{"compound": "tetragonal double perovskite barium yttrium tantalate", "method": "MACE-MPA-0 (machine-learned potential)", "atomic volume [Å3/atom]": 15.6}
{"compound": "MgCdCuZn3O6", "space_group": "#143", "method": "r²SCAN+D3(BJ)", "atomic volume [Å3/atom]": 12.3}
{"compound": "MgGa2S2Se2", "space_group": "P1", "method": "r2SCAN", "atomic volume [Å3/atom]": 23.9}
{"compound": "ZrIr2Co", "space_group": "#12", "method": "PET-OMat-S (machine-learned potential)", "atomic volume [Å3/atom]": 14.9}